Calculated properties

Task: estimate the PBEsol result for Ni3IrGe2Si2 [Pm, #6] (+1% biaxial strain in the (001) plane).
Answer: distance from germanium to the furthest atom in its first coordination sphere 2.811 Å and out-of-plane strain ε⊥ for the (001) orientation -1.056 %

Q: What does r²SCAN give for Ge3SiO8 [P2, #3] (+0.5% biaxial strain in the (001) plane)?
A: The distance from germanium to the furthest atom in its first coordination sphere is 1.972 Å and the out-of-plane strain ε⊥ for the (001) orientation is -0.320 %.

Q: What does PBEsol give for Sn5Ge [Cm, #8] (+1.2% biaxial strain in the (010) plane)?
A: The distance from germanium to the furthest atom in its first coordination sphere is 2.731 Å and the out-of-plane strain ε⊥ for the (010) orientation is -1.196 %.

Q: What does r²SCAN give for Ni3PdGeSi3 [Pm, #6] (-1% biaxial strain in the (100) plane)?
A: The distance from germanium to the furthest atom in its first coordination sphere is 2.684 Å and the out-of-plane strain ε⊥ for the (100) orientation is 0.870 %.